First-principles data

| Formula | System | Theory | Strain energy [meV/atom] | Mean normal membrane stress (tension positive) [N/m] |
|---|---|---|---|---|
| Ga5InSeTe5 | freestanding sheet, biaxially strained in plane by +1.5% | PBEsol | 2.982 | 0.771 |